DFT results

When V3Pd2H3 [I4/mmm] is calculated with GGA-PBE, the formation energy per atom is -0.17 eV atom⁻¹. We ran GGA-PBE on orthorhombic SrMgZn [Pnma, #62] and found that its net magnetization is 0.00 μB per atom. We ran HSE on hexagonal AlF₃ (aluminum trifluoride) [P6₃22, #182] and found that its net magnetization is 0.00 μB per atom. When CsH2PO4 [P21] is calculated with r2SCAN+rVV10, the calculated energy gap is 6.03 eV. We ran r²SCAN on rhombohedral Na₂Au₃Sn [R3̄m, #166] and found that its formation energy per atom is -0.35 eV atom⁻¹. We ran r²SCAN on Cu2MgTiO4 [C2/c] and found that its net magnetization is 0.00 μB per atom. When hexagonal Mn₄FeP₃ [P6₃22, #182] (no spin) is calculated with GGA-PBE, the formation energy per atom is -0.41 eV atom⁻¹. When tetragonal TlInS₂ (thallium indium sulfide) [I4/mcm, #140] is calculated with r2SCAN+rVV10, the formation energy per atom is -0.22 eV atom⁻¹. When Na6SbSI [F-43m] is calculated with r2SCAN+rVV10, the formation energy per atom is -0.78 eV atom⁻¹. When B2SeS [P2/m] is calculated with HSE, the calculated minimum direct band gap is 3.02 eV. We ran r2SCAN+D4 on Si3H3OBr7·H2O [P1] and found that its density is 2.69 g cm⁻³. When Na4Si5N8 [C2] is calculated with r²SCAN, the formation energy per atom is -1.05 eV atom⁻¹. When rhombohedral Li₄PtZnGe₂ [R3m, #160] is calculated with r²SCAN, the formation energy per atom is -0.50 eV atom⁻¹. When Sr₂MnReO₆ double perovskite is calculated with r2SCAN+rVV10, the formation energy per atom is -2.56 eV atom⁻¹. We ran r²SCAN on cubic In₅S₈ [F4̄3m, #216] and found that its density is 4.44 g cm⁻³, its signed distance to the hull of all other phases (positive above) is 94 meV/atom, its atomization energy per atom is 3.38 eV atom⁻¹ and its total DOS at the Fermi energy is 0.53 per eV per atom. When monoclinic Fr₂TaOF₅ [P2₁/m, #11] is calculated with r2SCAN+rVV10, the density is 6.93 g cm⁻³ and the signed distance to the hull of all other phases (positive above) is -25 meV/atom. When hexagonal RbAgS [P6₃/mmc, #194] is calculated with r2SCAN+rVV10, the signed distance to the hull of all other phases (positive above) is -8 meV/atom. We ran r²SCAN on triclinic Be₂(PO₄)F [P1, #1] and found that its mean atomic volume is 9.6 Å³ per atom. When cubic Na₃LiCl₄ [Pm3̄m, #221] is calculated with the RPA on the volume (on PBEsol's orbitals), the volume in the random-phase approximation is 20.75 Å³ per atom. We ran r²SCAN on Lu2ZrO3F4 [Cm] and found that its density is 8.16 g cm⁻³ and its atomization energy per atom is 6.75 eV atom⁻¹. When cubic Zr₂Ta₆C₇ [Fm3̄m, #225] is calculated with r²SCAN, the mean atomic volume is 12.2 Å³ per atom. When tetragonal YMn₂Ru₄Si₂ [I4/mmm, #139] is calculated with r²SCAN, the formation energy per atom is -0.52 eV atom⁻¹. We ran r²SCAN on orthorhombic Ca₃Ge [Pnma, #62] and found that its density is 2.50 g cm⁻³, its signed distance to the hull of all other phases (positive above) is 70 meV/atom, its atomization energy per atom is 3.00 eV atom⁻¹ and its total DOS at the Fermi energy is 0.18 per eV per atom. We ran r²SCAN on orthorhombic W₄MnB₅ [Cmcm, #63] (remark: the magnetic order is undecided) and found that its largest atom-resolved magnetic moment is 2.69 Bohr magnetons, its spontaneous magnetization is 0.00 T, its modulus of the electron spin polarization P(EF) is 0.0 % and its E(lowest non-FM order) − E(FM) is -1 meV per magnetic atom. When cubic BaLaNiRuO₆ [F4̄3m, #216] is calculated with r²SCAN, the density is 7.12 g cm⁻³ and the atomization energy per atom is 5.66 eV atom⁻¹. When monoclinic Re₂O₅ (rhenium pentoxide) [C2/c, #15] is calculated with GGA-PBE, the density is 9.35 g cm⁻³, the signed distance to the hull of all other phases (positive above) is 77 meV/atom, the atomization energy per atom is 5.99 eV atom⁻¹ and the total DOS at the Fermi energy is 0.29 per eV per atom. Experiment gives Re2O5 (tetragonal) a density of 7 g/cm³. We ran r²SCAN on orthorhombic LuRh₄Zn₃ [Cmmm, #65] and found that its mean atomic volume is 14.5 Å³ per atom. We ran r²SCAN on tetragonal Y₂RhIr₄AlB₂ [P4/mbm, #127] and found that its calculated energy gap is 0.00 eV. We ran GGA-PBE on LaAl [Cmcm] and found that its mean atomic volume is 29.5 Å³ per atom. We ran r2SCAN+U on cubic Ni₆RhO₈ [Fm3̄m, #225] and found that its largest atom-resolved magnetic moment is 1.67 Bohr magnetons, its spontaneous magnetization is 0.08 T, its modulus of the electron spin polarization P(EF) is 100 % and its E(lowest non-FM order) − E(FM) is -69 meV per magnetic atom. We ran r2SCAN+U+rVV10 on trigonal MnBr₂ (manganese dibromide) [P3̄m1, #164] and found that its density is 4.52 g cm⁻³ and its signed distance to the hull of all other phases (positive above) is 34 meV/atom. When MnBr2 (CdI2 type, P-3m1) is measured, the density is 4.385 g/cm³ (298 K, pycnometry in toluene). We ran r2SCAN+U on NiVF8 [P-1] and found that its formation energy per atom is -2.40 eV atom⁻¹.